Calculations on alpha-quartz GeO2 (#152) (+3% biaxial strain in the (0001) plane) with DD-RSH-CAM yield a calculated band gap of 7.93 eV. Measurements on unstrained GeO2 (hexagonal, quartz type, P3121) find a band gap of 6.6 eV.

With WC, we obtain for CdAgPO4 (#82) a calculated band gap of 1.22 eV.

Calculations on ordered GaMo0.5W0.5O4F (#115) with EV93 yield a calculated band gap of 3.55 eV.

With HSE06, we obtain for GaCsSe2 (#15) (at 1.5 GPa) a calculated band gap of 3.55 eV.

With GW (G₀W₀@HSE06), we obtain for ordered In0.4Ga0.2Al0.4N (#119) a calculated band gap of 2.36 eV.

Calculations on LuCaNaH6 (#174) (at 2.5 GPa) with HSE06 yield a calculated band gap of 4.24 eV.

Calculations on LiZnPO4 (I-4) with r2SCAN+D3(BJ)-ATM yield a calculated band gap of 4.92 eV.

Calculations on InGaAl2N4 (P-42m) with r2SCAN+D3(BJ) yield a calculated band gap of 2.42 eV.

With HSE06, we obtain for Sr2Au2GeSi (P4mm) a calculated band gap of 0.00 eV.

Calculations on Au3PS4 (#215) with HSE06 (remark: doubtful) yield a calculated band gap of 0.29 eV.

With HSE06, we obtain for GaYRb2Br6 (#148) (on the lattice of Rb2ScGaBr6) a calculated band gap of 3.96 eV.

Calculations on PtHf2Se3STe2 (#8) (+3% biaxial strain in the (001) plane) with M05 yield a calculated band gap of 1.60 eV.

Calculations on TaTiC2 (#164) with OFR2 yield a calculated band gap of 0.00 eV.

With HSE06, we obtain for ZrZn2N2 (#164) (on the lattice of Mg2ZrN2) a calculated band gap of 0.00 eV.

Calculations on Cu2InYO4 (#164) (1 + 1 superlattice) with M06-SX yield a calculated band gap of 2.35 eV.

With HSE06, we obtain for In3Se2 (C2/m) a calculated band gap of 0.00 eV.